DFT results

RbNa2Au3P2 (space group R-3m)
functional: r²SCAN
mean net atomic charge of Rb from Bader analysis: 0.77 e
mean net atomic charge of Na from Bader analysis: 0.85 e
mean net atomic charge of Au from Bader analysis: -0.37 e
mean net atomic charge of P from Bader analysis: -0.68 e

tetragonal CaMg6MnO8 (space group P4/mmm, #123)
functional: r2SCAN+U
mean net atomic charge of Ca from Bader analysis: 1.48 e
mean net atomic charge of Mg from Bader analysis: 1.75 e
mean net atomic charge of Mn from Bader analysis: 1.46 e
mean net atomic charge of O from Bader analysis: -1.68 e

monoclinic SrY5Te6 (space group C2/m, #12)
functional: r2SCAN+rVV10
mean net atomic charge of Sr from Bader analysis: 1.36 e
mean net atomic charge of Y from Bader analysis: 1.64 e
mean net atomic charge of Te from Bader analysis: -1.60 e

monoclinic C4HBr2NO2 (space group P21/c, #14)
functional: r2SCAN+rVV10
mean net atomic charge of C from Bader analysis: 0.75 e
mean net atomic charge of H from Bader analysis: 0.54 e
mean net atomic charge of O from Bader analysis: -1.21 e
mean net atomic charge of N from Bader analysis: -1.33 e
mean net atomic charge of Br from Bader analysis: 0.09 e

Ti6Zn5Ga (space group Cmmm)
functional: r²SCAN
mean net atomic charge of Ti from Bader analysis: 1.06 e
mean net atomic charge of Zn from Bader analysis: -1.01 e
mean net atomic charge of Ga from Bader analysis: -1.30 e

monoclinic Sr2CuRh3O8 (space group Cm, #8)
functional: r2SCAN+U
mean net atomic charge of Sr from Bader analysis: 1.61 e
mean net atomic charge of Cu from Bader analysis: 1.07 e
mean net atomic charge of Rh from Bader analysis: 1.42 e
mean net atomic charge of O from Bader analysis: -1.07 e

tetragonal Ca2ZnGa (space group P4/mmm, #123)
functional: r²SCAN
mean net atomic charge of Ca from Bader analysis: 1.30 e
mean net atomic charge of Zn from Bader analysis: -1.20 e
mean net atomic charge of Ga from Bader analysis: -1.40 e

tetragonal SrScIn (space group P4/nmm, #129)
functional: r²SCAN
mean net atomic charge of Sr from Bader analysis: 1.29 e
mean net atomic charge of Sc from Bader analysis: 1.34 e
mean net atomic charge of In from Bader analysis: -2.63 e

monoclinic Ba2PmBiO6 (space group C2/m, #12)
functional: r²SCAN
mean net atomic charge of Ba from Bader analysis: 1.59 e
mean net atomic charge of Pm from Bader analysis: 2.17 e
mean net atomic charge of Bi from Bader analysis: 2.59 e
mean net atomic charge of O from Bader analysis: -1.32 e

monoclinic Y2GeS5 (space group P21/c, #14)
functional: r²SCAN
mean net atomic charge of Y from Bader analysis: 2.06 e
mean net atomic charge of Ge from Bader analysis: 1.42 e
mean net atomic charge of S from Bader analysis: -1.11 e

monoclinic Rb2LaBiTe4 (space group P2/m, #10)
functional: r2SCAN+rVV10
mean net atomic charge of Rb from Bader analysis: 0.78 e
mean net atomic charge of La from Bader analysis: 1.76 e
mean net atomic charge of Bi from Bader analysis: 0.91 e
mean net atomic charge of Te from Bader analysis: -1.06 e

orthorhombic CsK2AgBr4 (space group Cmcm, #63)
functional: r2SCAN+rVV10
mean net atomic charge of Cs from Bader analysis: 0.85 e
mean net atomic charge of K from Bader analysis: 0.84 e
mean net atomic charge of Ag from Bader analysis: 0.43 e
mean net atomic charge of Br from Bader analysis: -0.74 e

orthorhombic La3Bi2Te (space group Immm, #71)
functional: r2SCAN+rVV10
mean net atomic charge of La from Bader analysis: 1.54 e
mean net atomic charge of Bi from Bader analysis: -1.61 e
mean net atomic charge of Te from Bader analysis: -1.40 e

Na3B3O4(OH)4 (space group Cc)
functional: r²SCAN
mean net atomic charge of Na from Bader analysis: 0.89 e
mean net atomic charge of H from Bader analysis: 0.62 e
mean net atomic charge of B from Bader analysis: 2.42 e
mean net atomic charge of O from Bader analysis: -1.55 e

AuIBr (space group P-1)
functional: r2SCAN+rVV10
mean net atomic charge of Au from Bader analysis: 0.26 e
mean net atomic charge of I from Bader analysis: 0.04 e
mean net atomic charge of Br from Bader analysis: -0.30 e

monoclinic CaRuBO5 (space group C2/c, #15)
functional: r²SCAN
mean net atomic charge of Ca from Bader analysis: 1.62 e
mean net atomic charge of Ru from Bader analysis: 2.15 e
mean net atomic charge of B from Bader analysis: 2.42 e
mean net atomic charge of O from Bader analysis: -1.24 e

monoclinic KBeTiTe3 (space group P21/m, #11)
functional: r2SCAN+rVV10
mean net atomic charge of K from Bader analysis: 0.80 e
mean net atomic charge of Be from Bader analysis: 1.55 e
mean net atomic charge of Ti from Bader analysis: 1.44 e
mean net atomic charge of Te from Bader analysis: -1.26 e

Sc11Zn4In9 (space group Cmmm)
functional: r²SCAN
mean net atomic charge of Sc from Bader analysis: 1.35 e
mean net atomic charge of Zn from Bader analysis: -1.22 e
mean net atomic charge of In from Bader analysis: -1.11 e

tetragonal MgNi2Ga2 (space group P4/mbm, #127)
functional: r²SCAN
mean net atomic charge of Mg from Bader analysis: 1.55 e
mean net atomic charge of Ni from Bader analysis: -0.69 e
mean net atomic charge of Ga from Bader analysis: -0.09 e

tetragonal RhIrPt2 (space group P4mm, #99)
functional: r²SCAN
mean net atomic charge of Rh from Bader analysis: 0.18 e
mean net atomic charge of Ir from Bader analysis: 0.05 e
mean net atomic charge of Pt from Bader analysis: -0.12 e

ZnSnP2 (space group P-4m2)
functional: r²SCAN
mean net atomic charge of Zn from Bader analysis: 0.66 e
mean net atomic charge of Sn from Bader analysis: 1.04 e
mean net atomic charge of P from Bader analysis: -0.85 e

cubic NbWMo2 (space group Fm-3m, #225)
functional: r²SCAN
mean net atomic charge of Nb from Bader analysis: 0.75 e
mean net atomic charge of W from Bader analysis: -0.31 e
mean net atomic charge of Mo from Bader analysis: -0.22 e

YIn3Cl6 (space group P21/c)
functional: r2SCAN+rVV10
mean net atomic charge of Y from Bader analysis: 2.17 e
mean net atomic charge of In from Bader analysis: 0.81 e
mean net atomic charge of Cl from Bader analysis: -0.76 e

orthorhombic CsK2GaSb2 (space group Ibam, #72)
functional: r2SCAN+rVV10
mean net atomic charge of Cs from Bader analysis: 0.67 e
mean net atomic charge of K from Bader analysis: 0.75 e
mean net atomic charge of Ga from Bader analysis: 0.24 e
mean net atomic charge of Sb from Bader analysis: -1.21 e

orthorhombic La3SbSe6 (space group Cmc21, #36)
functional: r2SCAN+rVV10
mean net atomic charge of La from Bader analysis: 1.86 e
mean net atomic charge of Sb from Bader analysis: 0.99 e
mean net atomic charge of Se from Bader analysis: -1.09 e

cubic Sc12Co6Ge (space group Im-3, #204)
functional: r²SCAN
mean net atomic charge of Co from Bader analysis: -1.89 e
mean net atomic charge of Ge from Bader analysis: -2.42 e

(NH4)2Fe(SO4)2·6H2O (space group P21/c)
functional: r2SCAN+U+rVV10
mean net atomic charge of N from Bader analysis: -1.19 e
mean net atomic charge of H from Bader analysis: 0.59 e
mean net atomic charge of Fe from Bader analysis: 1.54 e
mean net atomic charge of S from Bader analysis: 4.06 e
mean net atomic charge of O from Bader analysis: -1.36 e

Au3Bi2Sb2 (space group C2/m)
functional: r2SCAN+rVV10
mean net atomic charge of Au from Bader analysis: -0.59 e
mean net atomic charge of Bi from Bader analysis: 0.58 e
mean net atomic charge of Sb from Bader analysis: 0.31 e

Zn(NO3)2·2H2O (space group P21/c)
functional: r2SCAN+rVV10
mean net atomic charge of Zn from Bader analysis: 1.45 e
mean net atomic charge of N from Bader analysis: 0.91 e
mean net atomic charge of H from Bader analysis: 0.64 e
mean net atomic charge of O from Bader analysis: -0.73 e

cubic MgZrCoRh (space group F-43m, #216)
functional: r²SCAN
mean net atomic charge of Mg from Bader analysis: 1.57 e
mean net atomic charge of Zr from Bader analysis: 1.49 e
mean net atomic charge of Co from Bader analysis: -1.04 e
mean net atomic charge of Rh from Bader analysis: -2.02 e

monoclinic Na2TiS3 (space group C2/m, #12)
functional: r²SCAN
mean net atomic charge of Na from Bader analysis: 0.86 e
mean net atomic charge of Ti from Bader analysis: 1.92 e
mean net atomic charge of S from Bader analysis: -1.21 e

cubic Ba2Sr6RhAu (space group Fm-3m, #225)
functional: r²SCAN
mean net atomic charge of Sr from Bader analysis: 0.89 e
mean net atomic charge of Rh from Bader analysis: -3.03 e
mean net atomic charge of Au from Bader analysis: -2.27 e